First-principles data

We ran transition-state theory on optB88-vdW//r2SCAN+rVV10 (no better than guessing on published processes) on the initial uptake of HfCl4 after the inhibitor butanethiol (100 Pa; a layer with a one-molecule gap in each cell wherever it stays) on clean TiC(100) vs. a-SiO2 with 4.1 OH/nm² (10 Pa precursor partial pressure) (remark: r2SCAN+rVV10 missed its lab check on sticking probabilities; first steps on ideal surfaces, not a film's selectivity; one patch of a glass that a learned potential made; the slab has a lower form; this approach missed its lab check on selectivity) and found that its log₁₀ of the uptake selectivity ratio, TiC(100) over SiO2, at 150 °C is 0.0, its log₁₀ of the uptake selectivity ratio, TiC(100) over SiO2, at 250 °C is 0.0 and its log₁₀ of the uptake selectivity ratio, TiC(100) over SiO2, at 350 °C is 0.1.